Calculated properties

We ran LDA on MgSnO3 in R-3c (remark: doubtful: it includes the strain energy of another functional's geometry) and found that its ΔE_f is -2.40 eV per atom.

We ran r²SCAN on InGaAl2P4 (indium gallium aluminum phosphide) in I-4, tetragonal and found that its cell volume per atom is 21.6 Å^3/atom.

When the Mo-Mn-Fe-Al compound MoMnFeAl in P4mm, tetragonal is calculated with HSEsol, the C13 is 129.5 GPa, the C33 is 447.4 GPa, the C44 is 151.7 GPa, the Poisson's ratio from the Hill-averaged bulk and shear moduli is 0.231, the longitudinal sound velocity v_l (polycrystalline) is 7.626 km s⁻¹ and the transverse wave speed c_T in a polycrystalline solid is 4.509 km s⁻¹.

We ran MACE-MPA-0 (machine-learned potential) on Cd3AsClI2 in Pm, monoclinic and found that its cell volume per atom is 37.0 Å^3/atom.

We ran GGA-PBEsol on Zr4GeC2As in P-6m2 and found that its electrical resistivity at 300 K is 25.5 μΩ-cm.

When the Sr-Ag compound SrAg in Pm-3m, cubic is calculated with HSE, the theoretical band-gap energy is 0.00 eV.

We ran optB86b-vdW on Ca2Sn in Fm-3m (on the lattice of Ca2Ge) (remark: without LO-TO splitting) and found that its highest-frequency Γ mode without LO–TO splitting is 207 cm^-1.

When Sc4As3Se in Cmmm (on the lattice of Sc4Sb3Se) is calculated with rev-vdW-DF2, the mean density of states in a window of roughly ±0.2 eV centred on E_F is 0.347 states/eV per atom.